Calculated properties

near-interfacial V_O defect with one N atom added, a-Al2O3 on a-InGa3Zn2O8, at a depth of 1.1 Å in amorphous InGa3Zn2O8 from interface 1 by TASK (remark: one site in one model; shallow levels aren't counted; the passivant doesn't stay bonded at the defect; includes a wider rearrangement of the stack; a more oxidized form may be more stable; its depth differs with its charge) -> q(E_F = E_VBM), a-InGa3Zn2O8 5 e